gas-phase ion-pair formation e⁻ + W(CO)4(CNMe) → W(CO)4⁺ + CNMe⁻ (as loosely held pieces) + e⁻, CNMe: methyl isocyanide / ωB97M-V//ωB97X-D3(BJ) (remark: not checked against measurements; far from the other functionals) / thermochemical threshold energy at 0 K 10.12 eV
Cu (space group Fm$\bar{3}$m), P on Cu's site at the 1/2⟨110⟩ edge dislocation, Burgers vector b = 1/2⟨110⟩, ξ = ⟨112⟩, glide on (111), linear defect density of 1 per 8.7 Å / DFT-PBEsol (remark: the same calculation in r2SCAN missed its lab check) / binding energy to the dislocation (positive if they attract) 0.28 eV
bare Mo(110), pentakis(dimethylamido)tantalum adsorbed, 1.12 nm² cell, gas at 10 Pa / transition-state theory on rev-vdW-DF2//r2SCAN+rVV10 (remark: this method missed its lab check on desorption; the adsorbed molecule has a nearly broken bond) / log10 of the equilibrium fractional coverage by the intact molecule, ignoring reactions (250 °C) 0.0
SeZn (space group F$\bar{4}$3m), interstitial He at the intrinsic stacking fault on (111), charge state 0 / DFT (r2SCAN) / Bader charge of He (on the lowest site in the fault) -0.06 e / distance from He to its nearest atom (on the lowest site in the fault) 2.591 Å / Bader charge of He (far from the fault) -0.06 e / distance from He to its nearest atom (far from the fault) 2.509 Å / relaxation volume (far from the fault) 4.4 Å³
gaseous SiH(NSi2H6), name: (disilylamido)hydridosilicon / binary-encounter-Bethe (BEB) theory on Hartree-Fock orbitals with an ωB97M-V threshold (remark: not checked against measurements) / peak total electron-impact ionization cross section 13.6 Å² / electron energy at the peak of the ionization cross section 62 eV
surface dissociation step PF$_{2}$* + * → PF* + F* on Al/Ir-terminated IrAl(110) / RPBE//rev-vdW-DF2 (remark: not checked against measurements; an adsorbate has partly split) / reaction energy (each species adsorbed separately) 0.28 eV
amorphous InGaZnO4 of low density (5.53 g/cm³), O atom (bonded to 2 Ga and 1 Zn; 3.87 Å from the defect) at an O vacancy (charge +2; the missing O was bonded to 1 Ga and 3 Zn; nearest metals Ga at 2.3 Å, Zn at 2.6 Å, Zn at 3.1 Å, Zn at 3.5 Å and Ga at 3.6 Å) / LAK on r2SCAN geometries (remark: such values missed their lab check; a learned potential made the glass) / quadrupole coupling C_Q of ¹⁷O 5.36 MHz
chlorine-covered germanium (001) 2×1 surface, reaction GeH4(g) + Cl* → H* + GeH3Cl(g) (exchange with a surface group; the two bonds swap partners) at a surface Sn atom next to Ge, A = 2.56 nm² per surface cell / ωB97M-V//r2SCAN+rVV10 with a CCSD(T) cluster correction (remark: not checked against measurements) / activation barrier (from the adsorbed state) 1.49 eV / transition-state energy (relative to the separated reactants) 1.27 eV / reverse barrier (from the adsorbed products) 1.45 eV / overall barrier (largest rise from any state to a later one, desorption included) 1.49 eV
($\bar{1}$11)-oriented monoclinic HfO$_{2}$ with a bare surface, band of the skeletal bend at N bonded to two C and two Hf (mixed with the rock of CH3 bonded to N; the higher in wavenumber of 2 such; one mode per cell) at the reacting site after the step SiMe3(NMe2) → SiMe3* + NMe2*, in-plane cell area of 1.3 nm² / DFT-PBEsol (remark: not checked against measurements; the product may have lower forms; rough, from few k-points) / infrared intensity (per cell, summed over both in-plane directions) 0.1 km/mol
a-InGaZnO (In:Ga:Zn = 1:3:2), O vacancy holding two H (charge +1; as one H on metal and a hydroxyl; the missing O was bonded to 2 Ga and 2 Zn; nearest metals Zn at 1.7 Å, Ga at 1.9 Å, Ga at 2.3 Å, Zn at 2.5 Å and Ga at 3.4 Å) / hybrid DFT (HSE06) (remark: not checked against measurements; a learned potential made the glass; it may ionize in a larger cell) / energy relative to the mean of the two neighbouring charge states (positive if this form is never stable) 1.38 eV
amorphous Ga-Zn oxide (Ga:Zn = 1:1), Zn atom (with a share of the trapped electrons; neighbours O at 1.99, 2.02 and 2.29 Å; nearest metal Ga at 2.51 Å; 1.57 Å from the defect) at an O vacancy (charge 0; the missing O was bonded to 2 Ga and 1 Zn; nearest metals Zn at 1.6 Å, Ga at 1.6 Å, Ga at 2.7 Å, Zn at 3.7 Å and Ga at 3.7 Å) / LAK ΔSCF on r2SCAN geometries (remark: not checked against measurements; a learned potential made the glass) / core-level Zn 2p binding-energy shift (relative to its element's mean in the defect-free film) -0.02 eV
substrate-free ZrO$_{2}$ film with a thickness of 6 cation layers, cut parallel to the (001) plane of the polar Pca21 crystal, polar direction c, O → 2 Cl exchanges at a density of 1 per 27 Å² per surface, face signs follow the as-cut polarization / one-shot HSE06 on r2SCAN+rVV10 orbitals and geometries (remark: not checked against measurements; the film left that phase as it relaxed, and what it became depends on the search) / excess energy per surface area (mean of both faces, relative to the crystal and free HCl and H2O at 0 K) 0.951 J/m² / energy relative to the bulk monoclinic (P21/c) phase and free HCl and H2O at 0 K 326.3 meV per cation
oxygen vacancy (V_O) close to the interface between amorphous SiO$_{2}$ and amorphous InGaZnO$_{4}$ (model 2), mixed Ga/In coordination (3 Ga, 1 In), 6.6 Å inside a-InGaZnO$_{4}$ from interface 1 / hybrid DFT (HSE06) (remark: one site in one model) / net spin moment (charge state 0) 0.00 μB / shortest distance across the vacancy, Ga-In (charge state 0) 2.74 Å
sphalerite-type AlN with Zn and Ti occupying 4.17% and 4.17% of the cation sublattice, respectively, fully relaxed Al$_{44}$Zn$_{2}$Ti$_{2}$N$_{48}$ supercell, one special quasi-random structure / DFT-PBEsol (remark: not checked against measurements) / lattice constant a 4.393 Å
clean InP(110) surface, reaction Ga (adatom) + In (top layer) → Ga (top layer) + In (adatom) (an adatom's exchange into the top layer), A = 1.47 nm² per surface cell / HSE06-D3(BJ)//r2SCAN+rVV10 (remark: not checked against measurements) / activation barrier 1.12 eV / reverse barrier 1.55 eV
a-SiO$_{2}$ (4.1 OH/nm²), reaction [C6H4N3]* + MoCl5 → Cl* + [C6H4N3]MoCl4 at a full inhibitor layer of benzotriazole (bound by benzotriazole + OH* → C6H4N3* + H2O; 2.1 per nm²), less one molecule per cell,, 1.45 nm² periodic slab, gas held at 10 Pa / transition-state theory on optB88-vdW//r2SCAN+rVV10 (remark: not checked against measurements; from a constrained structure, not a true saddle; one patch of a glass that a learned potential made; the reference layer relaxed to a lower form; the slab has a lower form; with estimated vibrations) / log10 of the rate constant of the reaction from the adsorbed state in s⁻¹ (400 °C) -0.6
AlHf (space group Cmcm), Al self-interstitial (Al$_{\mathrm{i}}$) / DFT (r2SCAN) (remark: not checked against measurements) / migration volume (along c) 3.0 Å³ / Vineyard attempt frequency (along c) 30 THz / magnitude of the saddle's imaginary frequency (along c) 3.1 THz
HfZrO4 (space group Pc), Cu on Hf's site, polar orthorhombic phase, Hf and Zr in alternate (001) planes, charge -2, spin 1/2, about C1 symmetry, nucleus: Cu with 5 O at 1.99 to 2.21 Å, part of the defect and with the most spin / hybrid DFT (HSE06) / net spin on the atom (in its Voronoi cell) 0.779 electrons / net s spin on the atom (in its PAW sphere) 0.006 electrons / net p spin on the atom (in its PAW sphere) -0.001 electrons / net d spin on the atom (in its PAW sphere) 0.782 electrons
amorphous indium zinc oxide with an atomic In:Zn ratio of 5:1, O atom (bonded to 4 In at 2.09 to 2.19 Å), melt-quench model no. 2, without defects / DFT (r2SCAN) (remark: such values missed their lab check; a learned potential made the glass) / quadrupole coupling C_Q of ¹⁷O 1.65 MHz / field-gradient asymmetry η 0.54
wurtzite GaN (space group P6$_{3}$mc), O interstitial (O$_{\mathrm{i}}$), net spin moment: 1 μB for charge +1, 0 μB for charge 0 / DFT (r2SCAN) (remark: the same atoms are lower as another defect; such values missed their lab check) / effective phonon energy (charge +1, along the +1/0 configuration coordinate) 28 meV / relaxation energy (charge 0, from the geometry of charge +1) 0.88 eV / Huang Rhys factor (charge 0, from the geometry of charge +1) 24 / effective phonon energy (charge 0, along the +1/0 configuration coordinate) 33 meV / emission width at 0 K (electron capture at charge +1) 0.32 eV
wurtzite GaN with Mg on 25% of the cation sites and Hf on 25% of the cation sites, stress-free, one quasi-random Ga24Mg12Hf12N48 cell / hybrid DFT (HSE06) (remark: not checked against measurements) / electromechanical coupling kt² 23.1 %
adsorbed HN(CH$_{3}$)$_{2}$ on Si-terminated C54-TiSi$_{2}$(111) / rev-vdW-DF2 / shortest bond from adsorbate N to surface Si 2.07 Å / C-N bond length within the adsorbate 1.48 Å
dissociation of adsorbed SiO into adsorbed O and Si on the Ni-terminated δ-Ni$_{2}$Si(100) surface (lattice parameters b < a < c) / RPBE//rev-vdW-DF2 / activation barrier from the adsorbed reactant 0.69 eV / energy of the transition state relative to the gas-phase reactant -1.14 eV
individual Ag atom on the (111) surface of Al / transition-state theory on PBEsol with r2SCAN+rVV10's prefactor (remark: the same calculation in r2SCAN+rVV10 missed its lab check on barriers; only a scale, as the barrier is under 3 kT) / rate per path of hopping in the easiest direction (25 °C) 1e+11 s⁻¹ / rate per path of hopping in the easiest direction (100 °C) 1.7e+11 s⁻¹ / rate per path of hopping in the easiest direction (250 °C) 3.2e+11 s⁻¹ / rate per path of hopping in the easiest direction (400 °C) 4.4e+11 s⁻¹